DFT results

## amorphous In-Ga-Zn-O (In:Ga:Zn = 1:3:6), Zn atom (bonded to 4 O; 3.64 Å from the defect) at interstitial H (charge -1; as H on metal; nearest metals Zn at 1.7 Å, Ga at 1.9 Å, Zn at 2.1 Å, Ga at 2.4 Å and Zn at 2.9 Å)
r²SCAN results
remark: such values missed their lab check; a learned potential made the glass; usually not the lowest form at this charge
⁶⁷Zn quadrupole coupling C_Q (eQV_zz/h): 29.0 MHz
quadrupole asymmetry parameter η: 0.73

## amorphous In-Ga-Zn oxide (In:Ga:Zn = 2:1:2), Zn atom (neighbours O at 1.93, 1.95 and 1.99 Å; H at 1.65 Å; nearest metal Zn at 2.73 Å; 1.65 Å from the defect) at an O vacancy holding one H (charge -1; as H on metal; the missing O was bonded to 2 In and 2 Zn; nearest metals In at 2.0 Å, Zn at 2.0 Å, In at 2.1 Å, Zn at 2.3 Å and Ga at 3.4 Å)
LAK on r²SCAN geometries results
remark: such values missed their lab check; a learned potential made the glass; it may ionize in a larger cell; metals trap two of the electrons, and in HSE06 such forms are almost never as stable as charge +1
⁶⁷Zn quadrupole coupling C_Q (eQV_zz/h): 14.1 MHz
quadrupole asymmetry parameter η: 0.71